Calculated properties

1. a-Sn0.78Zn0.15Ga0.07O1.815: r²SCAN (remark: a learned potential made the glass) static dielectric constant ε0 14.1
2. a-As0.27Sb0.32Te0.27S0.14: r²SCAN (remark: a learned potential made the glass) static dielectric constant ε0 34.6
3. amorphous In19Ge10Te65S6: r²SCAN (remark: a learned potential made the glass) static dielectric constant ε0 26.7
4. a-Hf0.93Al0.07O1.965: r²SCAN (remark: a learned potential made the glass) static dielectric constant ε0 19.3
5. a-Zn0.72Mg0.28O: r²SCAN (remark: a learned potential made the glass) static dielectric constant ε0 10.3
6. amorphous Si65Y35 oxynitride with 65% N: r²SCAN (remark: a learned potential made the glass) static dielectric constant ε0 12.9
7. amorphous Al73Hf27 oxynitride with 17% N: r²SCAN (remark: a learned potential made the glass) static dielectric constant ε0 11.9
8. amorphous As21Ga19S60: r²SCAN (remark: a learned potential made the glass) static dielectric constant ε0 13.0
9. amorphous Si63Al37 oxynitride with 29% N: r²SCAN (remark: a learned potential made the glass) static dielectric constant ε0 6.69
10. a-SiLaOxNy (Si:La = 86:14, O:N = 19:81): r²SCAN (remark: a learned potential made the glass) static dielectric constant ε0 11.5
11. a-In0.61Mg0.2Zn0.19O1.305: r²SCAN (remark: a learned potential made the glass) static dielectric constant ε0 14.4
12. a-In0.68Ga0.32Ox: r²SCAN (remark: a learned potential made the glass) static dielectric constant ε0 15.8
13. a-In0.38Zn0.36Al0.26O1.32: r²SCAN (remark: a learned potential made the glass) static dielectric constant ε0 12.0
14. a-SiBOxNy (Si:B = 73:27, O:N = 36:64): r²SCAN (remark: a learned potential made the glass) static dielectric constant ε0 6.00
15. a-Al0.57Hf0.15Ti0.15Si0.13O1.715: r²SCAN (remark: a learned potential made the glass) static dielectric constant ε0 11.1
16. a-Hf0.51Al0.34La0.15O1.755: r²SCAN (remark: a learned potential made the glass) static dielectric constant ε0 16.8
17. a-Si0.52Ca0.29P0.19O1.805: r²SCAN (remark: a learned potential made the glass) static dielectric constant ε0 6.85
18. a-Ti0.51Ta0.24Te0.25O2.12: r²SCAN (remark: a learned potential made the glass) static dielectric constant ε0 25.1
19. a-Zr0.65Hf0.35Ox: r²SCAN (remark: a learned potential made the glass) static dielectric constant ε0 23.0
20. amorphous In77W17Ga6 oxide: r²SCAN (remark: a learned potential made the glass) static dielectric constant ε0 19.3
21. a-Ge0.12As0.17Sb0.27Se0.44: r²SCAN (remark: a learned potential made the glass) static dielectric constant ε0 17.4
22. a-Al0.76Nb0.24O1.74: r²SCAN (remark: a learned potential made the glass) static dielectric constant ε0 11.5
23. a-In0.46Zn0.3Hf0.18Sn0.06O1.47: r²SCAN (remark: a learned potential made the glass) static dielectric constant ε0 15.4
24. a-SiAlSrOxNy (Si:Al:Sr = 36:33:31, O:N = 58:42): r²SCAN (remark: a learned potential made the glass) static dielectric constant ε0 10.1